Simulation summary

At the HSE06 + transition-state theory with a kT/h prefactor level, a Si dangling bond (backed by three Si, a centre of the Pb family) near the interface of SiO$_{2}$ on strained Si$_{0.75}$Ge$_{0.25}$(110), lattice-matched in-plane to Si (0.9 Å into the Si0.75Ge0.25 from interface 1, total charge +1, reaction: Si-H → bare Si + H in a nearby bond) (remark: one path at one site in one model; this method missed its lab check) shows a base-10 logarithm of the reverse rate constant (s⁻¹) including zero-point energy at 125 °C of 4.5 and a base-10 logarithm of the reverse rate constant (s⁻¹) including zero-point energy at 400 °C of 8.2.
According to r²SCAN + transition-state theory with a kT/h prefactor, a Ga dangling bond (backed by three As) near the interface of Al2O3 on In0.5Ga0.5As(110) (1.2 Å into the In0.5Ga0.5As from interface 1, the upper (110) face of In0.5Ga0.5As against Al2O3, total charge 0, reaction: Ga-H → bare Ga + H in a nearby bond) (remark: one path at one site in one model; the bonds that change differ from those named; an end point may not be fully relaxed; the path dips below its end; not checked against measurements) has a base-10 logarithm of the reverse rate constant (s⁻¹) including zero-point energy at 125 °C of 9.6 and a base-10 logarithm of the reverse rate constant (s⁻¹) including zero-point energy at 400 °C of 11.2.
According to HISS + transition-state theory with a kT/h prefactor, a Ge dangling bond (backed by two Si and one Ge) near the interface of SiO2 on relaxed Si0.5Ge0.5(001) (0.9 Å into the Si0.5Ge0.5 from interface 1, total charge 0, reaction: Ge-H → H in one of that atom's back bonds) (remark: one path at one site in one model; the products have a lower arrangement; the same calculation in HSE06 missed its lab check) has a base-10 logarithm of the reverse rate constant (s⁻¹) including zero-point energy at 125 °C of 10.0 and a base-10 logarithm of the reverse rate constant (s⁻¹) including zero-point energy at 400 °C of 11.4.
According to RPBE + transition-state theory with a kT/h prefactor, an O vacancy near the interface of amorphous Y2O3 on amorphous SiO2 (1.3 Å into the amorphous Y2O3 from interface 1, total charge 0, reaction: among the atoms of the O vacancy + H2, a step that breaks Y-O, Y-H, Y-O and Y-H and forms Y-H, Y-O, Y-H and Y-H) (remark: one path at one site in one model; a more direct path may be much lower; an end point may not be fully relaxed; more than one step, with one saddle converged; the path dips below its end; not checked against measurements) has a base-10 logarithm of the reverse rate constant (s⁻¹) including zero-point energy at 125 °C of -1.0 and a base-10 logarithm of the reverse rate constant (s⁻¹) including zero-point energy at 400 °C of 4.9.
According to r²SCAN + transition-state theory with a kT/h prefactor, an O dangling bond (backed by one Si) near the interface of SiO2 on the polar faces of 4H-SiC (3.3 Å into the amorphous SiO2 from interface 1, the Si face, (0001), of 4H-SiC against SiO2, total charge +1, reaction: among the atoms of O-H + H on an anion, a step that breaks Si-C, O-H and O-H and forms C-H and O-H) (remark: one path at one site in one model; a more direct path may be much lower; an end point may not be fully relaxed; more than one step, with one saddle converged; the path dips below its end; the same calculation in HSE06 missed its lab check) has a base-10 logarithm of the reverse rate constant (s⁻¹) including zero-point energy at 125 °C of -15.1 and a base-10 logarithm of the reverse rate constant (s⁻¹) including zero-point energy at 400 °C of -3.4.
At the r²SCAN+rVV10 + transition-state theory with a kT/h prefactor level, a Ge dangling bond (backed by three O) near the interface of GeO2 on Ge(001) (3.7 Å into the amorphous GeO2 from interface 2, total charge 0, reaction: Ge-H + HCl → Ge-Cl + H2) (remark: one path at one site in one model; an end point may not be fully relaxed; not checked against measurements) shows a base-10 logarithm of the reverse rate constant (s⁻¹) including zero-point energy at 125 °C of -12.1 and a base-10 logarithm of the reverse rate constant (s⁻¹) including zero-point energy at 400 °C of -1.7.
According to r²SCAN+rVV10 + transition-state theory with a kT/h prefactor, an O vacancy near the interface of HfO2/SiO2 on Si0.5Ge0.5(001) strained to Si (0.3 Å into the Si0.5Ge0.5 from interface 1, the upper (001) face of Si0.5Ge0.5 against SiO2, total charge 0, reaction: Si-Si + HF → Si-F + H-Si) (remark: one path at one site in one model; an end point may not be fully relaxed; more than one step, with one saddle converged; not checked against measurements) has a base-10 logarithm of the reverse rate constant (s⁻¹) including zero-point energy at 125 °C of -8.3 and a base-10 logarithm of the reverse rate constant (s⁻¹) including zero-point energy at 400 °C of 0.6.
According to r²SCAN + transition-state theory with a kT/h prefactor, an N vacancy near the interface of SiO2 on the polar faces of GaN (3.9 Å into the GaN from interface 1, the Ga face, (0001), of GaN against SiO2, total charge +1, reaction: the N vacancy + H2 → 2 H on its cations) (remark: one path at one site in one model; the H2 is bound to the site; the products have a lower arrangement; not checked against measurements) has a base-10 logarithm of the reverse rate constant (s⁻¹) including zero-point energy at 125 °C of -11.2 and a base-10 logarithm of the reverse rate constant (s⁻¹) including zero-point energy at 400 °C of -1.1.
At the HISS + transition-state theory with a kT/h prefactor level, an N-vacancy defect near the interface of pseudomorphically strained Al$_{0.25}$Ga$_{0.75}$N on GaN(0001) (0.9 Å into the GaN from interface 2, the N face, (000-1), of GaN against Al0.25Ga0.75N, total charge +1, reaction: the N vacancy + H2 → 2 H on its cations) (remark: one path at one site in one model; the H2 is bound to the site; not checked against measurements) shows a base-10 logarithm of the reverse rate constant (s⁻¹) including zero-point energy at 125 °C of -12.7 and a base-10 logarithm of the reverse rate constant (s⁻¹) including zero-point energy at 400 °C of -2.0.